## cobalt monoboride (CoB) [Pnma, #62], -3% equibiaxial strain in (010)
HSE06 results
calculated energy band gap: 0.00 eV
experiment: unstrained CoB (Pnma): band gap 0 eV (a metal, no gap)

## Al8CuTiW2 [P312, #149]
PBEsol results
volume: 15.0 Å3/atom

## Mo5Sc [C2/m, #12], external pressure of 12 GPa
HSE06 results
volume: 15.3 Å3/atom

## NiV4 [C2/m, #12]
HSE06 results
heat of formation: -0.05 eV/atom

## ordered CsLiTe0.75S0.25 [I4mm, #107]
PET-MAD-S 1.6 (machine-learned potential) results
volume: 33.0 Å3/atom

## W3Ge5As [C2, #5]
PBEsol results
bulk modulus B_0: 185 GPa

## Al6AgTi [P4/mmm, #123]
PET-OMAD-S (machine-learned potential) results
remark: doubtful: the cell is unstable against strain in DFT
Voigt–Reuss–Hill shear modulus: 23.13 GPa
E_VRH: 64.09 GPa
second-order elastic constant C11: 168.5 GPa
second-order elastic constant C12: 67.16 GPa
second-order elastic constant C13: 51.78 GPa
second-order elastic constant C33: 160.1 GPa

## ordered Mg0.4Zn0.6S0.4Te0.6 [R3m, #160]
PBEsol results
Debye temperature (elastic): 236.6 K

## ZnMoNbTi [P4mm, #99]
PET-OMat-S (machine-learned potential) results
heat of formation: -0.14 eV/atom

## As3PTe6 [Cm]
mBEEF results
remark: doubtful
electron effective mass: 0.19 m_e

## Sn4Fe2RuIrSr2 [C222, #21]
HSE06 results
electronic DOS in a window of about ±0.2 eV centered on the Fermi energy: 0.318 states/eV per atom
near-E_F spin polarization: 35.85 %
max. atomic spin moment m_s: 3.296 μB

## Ni3Eu [R-3m, #166]
r2SCAN results
volume: 17.0 Å3/atom

## W2SnS3Se3 [Cm]
LDA results
remark: doubtful
hole effective mass (harmonic mean over directions): 0.784 m_e

## Zn4CaSeTe4 [Imm2, #44]
r2SCAN+D3(BJ) results
volume: 29.4 Å3/atom

## Na3H2F [I4/mmm, #139]
MS0 results
volume: 12.8 Å3/atom

## AcLi2NaP2 [P-3m1, #164], -3% equibiaxial strain in (0001)
r2SCAN results
cell parameter a: 4.275 Å
c: 7.372 Å
D_calc: 4.638 g/cc
nearest-neighbor distance averaged over all atoms: 2.676 Å
smallest first-neighbour distance of phosphorus: 2.557 Å
largest P–ligand distance in the first coordination shell: 3.134 Å

## CdRb2Cl2Br2 [I4/mmm, #139]
WC results
electron effective mass: 0.46 m_e

## CaSrNBr [P63mc, #186]
PBEsol results
remark: without LO-TO splitting
highest optical phonon frequency at Γ: 465 cm⁻¹

## Si4Ge3C [Cm]
r2SCAN results
volume: 18.2 Å3/atom

## ordered HgS0.2Te0.8 [R3m, #160]
r2SCAN results
remark: without LO-TO splitting
highest optical phonon frequency at Γ: 237 cm⁻¹

## RuNb5 [P4/mmm, #123], +1.6% [100] uniaxial strain, lateral dimensions fixed
r2SCAN+rVV10 results
electronic DOS in a window of about ±0.2 eV centered on the Fermi energy: 0.775 states/eV per atom

## RuGe2 [I4/mcm, #140]
PET-OMat-S (machine-learned potential) results
volume: 15.8 Å3/atom

## AlCo2Si2 [P-3m1, #164], +1% equibiaxial strain in (0001)
r2SCAN results
remark: without LO-TO splitting
highest optical phonon frequency at Γ: 444 cm⁻¹

## CrCo2S4 [P-42m, #111]
LDA results
remark: doubtful: it relaxed to a cell whose proportions differ from the given one's by over 8%
heat of formation: -0.63 eV/atom

## Ga4Pd4NbZr3 [Cm, #8]
PET-OMat-S (machine-learned potential) results
Voigt–Reuss–Hill shear modulus: 36.48 GPa
E_VRH: 100.3 GPa
maximum phonon frequency at Γ (simulation cell): 228.4 cm⁻¹
enthalpy of mixing ΔH_mix from the I4mm end members NbPdGa and ZrPdGa: 6.243 meV atom⁻¹
ν (Hill average): 0.374
polycrystalline longitudinal sound velocity: 4.566 km/s

## AgNa2BiBr6 [R3], on the lattice of KNa2BiBr6
r2SCAN results
remark: without LO-TO splitting
highest optical phonon frequency at Γ: 146 cm⁻¹

## Ca2LaTaO6 [R-3]
MACE-MPA-0 (machine-learned potential) results
heat of formation: -3.27 eV/atom

## ordered YFe2Si1.5Ge0.5 [Amm2, #38], -1.2% equibiaxial strain in (001)
MS1 results
electronic DOS in a window of about ±0.2 eV centered on the Fermi energy: 0.885 states/eV per atom

## Pd3Pt2 [I4/mmm, #139]
SevenNet-l3i5 (machine-learned potential) results
remark: without LO-TO splitting
highest optical phonon frequency at Γ: 171 cm⁻¹

## ordered Mg0.5Zn0.5O [P-4m2, #115]
PBEsol on HSE06 bands+SOC results
direction-averaged μ_e at 300 K: 203.6 cm² V⁻¹ s⁻¹
basal-plane electron mobility at 300 K: 206.7 cm² V⁻¹ s⁻¹
μ_e along c at 300 K: 197.6 cm² V⁻¹ s⁻¹
300 K electron mobility averaged within the strain plane: 206.7 cm² V⁻¹ s⁻¹
μ_e,⊥(300 K) along the strain-plane normal: 197.6 cm² V⁻¹ s⁻¹

## ordered Sr0.5Ca0.5O [P4/mmm, #123], external pressure of 4 GPa
DSH results
calculated smallest valence-to-conduction band gap at the same k-point: 6.458 eV

## PbCdCu2S2Te2 [Fmm2, #42], external pressure of 2 GPa
HSE06 results
volume: 25.5 Å3/atom